First-principles data

GaN (space group #186), wurtzite-type, stretched along [0001] with transverse and shear stresses relaxed to zero / r2SCAN meta-GGA (remark: not checked against measurements) / engineering tensile strain at the peak stress 13.4 %